Simulation summary

At the DFT-PBEsol level, a (101) slab of tetragonal La2Pd2Cd (space group P4/mbm) (7.0 Å thick film) shows a specific surface energy of 1.17 J m⁻².
At the DFT-r2SCAN level, a (11-20) slab of L11 PtCu (5.5 Å thick film) (remark: doubtful) shows a N(E) within ~0.2 eV of E_F of 0.656 states/eV per atom.